* a-Si$_3$N$_4$ surface bearing 4.3 NH$_2$ groups and 4.3 NH groups per nm², HfCl4 adsorbed on a full inhibitor layer of dichlorodimethylsilane (bound by SiMe2Cl2 + H* → SiC2H6Cl* + HCl; 2.6 per nm²), surface cell area 1.16 nm²: r2SCAN+rVV10 (remark: one patch of a glass that a learned potential made; the slab has a lower form) smallest separation between an Hf atom of the molecule and an Cl atom of an inhibitor 2.82 Å, h(Hf) of the precursor above the uppermost heavy atom of the unperturbed layer 1.5 Å, net QTAIM (Bader) charge of the adsorbed species -0.08 e